Computed values

methylated amorphous SiO2 (a model of SiOCH), with 2.8 Si-CH3 and 1.4 OH per nm², reaction O-H* + Mo(NtBu)2(NMe2)2 → O-Mo(NtBu)(NHtBu)(NMe2)2* (Mo(NtBu)2(NMe2)2 = bis(tert-butylimido)bis(dimethylamido)molybdenum), 1.45 nm² cell, gas at 10 Pa | transition-state theory on optB88-vdW//r2SCAN+rVV10 (remark: r2SCAN+rVV10 missed its lab check on sticking probabilities; one patch of a glass that a learned potential made; the product can fall back, so it assumes a further step that takes 1 s; the slab may have a lower form; with estimated vibrations) | common logarithm of the net per-site reaction rate in s⁻¹ at 150 °C, competition from other reactions ignored 1.2 | common logarithm of the net per-site reaction rate in s⁻¹ at 250 °C, competition from other reactions ignored -2.3 | common logarithm of the net per-site reaction rate in s⁻¹ at 350 °C, competition from other reactions ignored -4.8 | common logarithm of the net per-site reaction rate in s⁻¹ at 450 °C, competition from other reactions ignored -6.5